Simulation summary

Compound & Symmetry & System & Theory & Result \\
\hline
Sr2VN3 & C2/c & - & r2SCAN + SOC & carrier concentration n = p in the undoped material at 900 K 2.6e+15 cm^-3 \\
MgIn2O4 & P4122 & at 300 K & DFT (r2SCAN) & phononic part of the thermal conductivity for heat flow along the crystallographic a axis 14 W/mK; lattice thermal conductivity κ_l in the b direction 14 W/mK; κ_L along c 16 W/mK \\
pyrargyrite silver orthothioantimonite & R3c & - & r2SCAN+rVV10 & percent change in lattice parameter a per 1% change in volume 0.20; percent c-axis strain at 1% volumetric strain 0.60 \\
Zr3Rh2PdZn3 & P-62m & - & DFT (r2SCAN) & electron-phonon coupling strength 0.69; relative contribution of the three lowest phonon branches to λ 27 %; superconducting transition temperature 3.4 K; T_c (anisotropic) 3.6 K; Tc (McMillan) 3.7 K; superconducting transition temperature from the Allen–Dynes formula 3.8 K \\